DFT results

Calculations on RhPd2 (P4/nmm) with DFT (r2SCAN) (remark: the magnetic order is undecided) yield a maximum local moment m_max of 0.43 μB, a saturation magnetisation μ_0M_s of 0.22 T, an abs((N_↑ − N_↓)/(N_↑ + N_↓)) at E_F of 40 % and an E(lowest non-FM order) − E(FM) of 0.0 meV per magnetic atom.

With r²SCAN+rVV10, we obtain for ScVAsSe2 (P21/m) a maximum local moment m_max of 2.36 μB, a saturation magnetisation μ_0M_s of 0.00 T, an abs((N_↑ − N_↓)/(N_↑ + N_↓)) at E_F of 0.00 % and an E(lowest non-FM order) − E(FM) of -93 meV per magnetic atom.

With DFT (r2SCAN), we obtain for CrTe (chromium monotelluride) (P42/mmc) a maximum local moment m_max of 3.73 μB, a saturation magnetisation μ_0M_s of 0.77 T and an E(lowest non-FM order) − E(FM) of 46 meV per magnetic atom. Experiment gives CrTe (NiAs type, P63/mmc) an ordered moment of 2.45 μB (for Cr). Experiment gives CrTe (P63/mmc) a saturation magnetisation of 0.302 T (298 K).

Calculations on HfNbFe3Rh (P4mm) with DFT (r2SCAN) (remark: the magnetic order is undecided) yield a maximum local moment m_max of 2.83 μB, a saturation magnetisation μ_0M_s of 0.00 T, an abs((N_↑ − N_↓)/(N_↑ + N_↓)) at E_F of 0.00 % and an E(lowest non-FM order) − E(FM) of -2 meV per magnetic atom.

With DFT (r2SCAN), we obtain for Gd3In5O12 (P-3m1) a maximum local moment m_max of 6.86 μB, a saturation magnetisation μ_0M_s of 0.00 T and an E(lowest non-FM order) − E(FM) of -4 meV per magnetic atom.

With r²SCAN+rVV10, we obtain for Sn2VO4F (P21/c) a maximum local moment m_max of 1.44 μB and an E(lowest non-FM order) − E(FM) of -1 meV per magnetic atom.

With r²SCAN+U, we obtain for PdTiO2 (Pm) (remark: the magnetic order is undecided) a maximum local moment m_max of 0.49 μB, a saturation magnetisation μ_0M_s of 0.09 T, an abs((N_↑ − N_↓)/(N_↑ + N_↓)) at E_F of 57 % and an E(lowest non-FM order) − E(FM) of 0.0 meV per magnetic atom.

Calculations on LuMn4Si3 (Cmcm) with DFT (r2SCAN) (remark: the magnetic order is undecided) yield a maximum local moment m_max of 2.99 μB, a saturation magnetisation μ_0M_s of 1.06 T, an abs((N_↑ − N_↓)/(N_↑ + N_↓)) at E_F of 11 % and an E(lowest non-FM order) − E(FM) of 3 meV per magnetic atom.

With DFT (r2SCAN), we obtain for Gd2IrO5 (C2/m) (remark: the magnetic order is undecided) a maximum local moment m_max of 6.86 μB, a saturation magnetisation μ_0M_s of 0.00 T, an abs((N_↑ − N_↓)/(N_↑ + N_↓)) at E_F of 0.00 % and an E(lowest non-FM order) − E(FM) of -5 meV per magnetic atom.

Calculations on Zn2InO4 (Fd-3m) with DFT (r2SCAN) yield a maximum local moment m_max of 0.21 μB, a saturation magnetisation μ_0M_s of 0.14 T, an abs((N_↑ − N_↓)/(N_↑ + N_↓)) at E_F of 100 % and an E(lowest non-FM order) − E(FM) of 20 meV per magnetic atom.

Calculations on CoSn2O2F3 (P21/c) with r²SCAN+U+rVV10 yield a maximum local moment m_max of 2.63 μB, a saturation magnetisation μ_0M_s of 0.00 T and an E(lowest non-FM order) − E(FM) of -10 meV per magnetic atom.

With DFT (r2SCAN), we obtain for LaYFe2Si2 (P4/nmm) a maximum local moment m_max of 2.39 μB, a saturation magnetisation μ_0M_s of 0.00 T, an abs((N_↑ − N_↓)/(N_↑ + N_↓)) at E_F of 0.00 % and an E(lowest non-FM order) − E(FM) of -71 meV per magnetic atom.

Calculations on Li3Nb6O11 (P-3m1) with DFT (r2SCAN) (remark: the magnetic order is undecided) yield a maximum local moment m_max of 0.17 μB, a saturation magnetisation μ_0M_s of 0.15 T, an abs((N_↑ − N_↓)/(N_↑ + N_↓)) at E_F of 95 % and an E(lowest non-FM order) − E(FM) of 0.0 meV per magnetic atom.

With r²SCAN+rVV10, we obtain for NiSn2Te3 (P3) (remark: the magnetic order is undecided) a maximum local moment m_max of 0.70 μB, a saturation magnetisation μ_0M_s of 0.01 T, an abs((N_↑ − N_↓)/(N_↑ + N_↓)) at E_F of 15 % and an E(lowest non-FM order) − E(FM) of 0.0 meV per magnetic atom.

Calculations on MgMo4O8 (C2) with r²SCAN+U yield a maximum local moment m_max of 1.65 μB, a saturation magnetisation μ_0M_s of 0.00 T and an E(lowest non-FM order) − E(FM) of -112 meV per magnetic atom.

With r²SCAN+U+rVV10, we obtain for Sn2VO6 (Pmn21) (remark: the magnetic order is undecided) a maximum local moment m_max of 0.81 μB, a saturation magnetisation μ_0M_s of 0.11 T and an E(lowest non-FM order) − E(FM) of 0.0 meV per magnetic atom.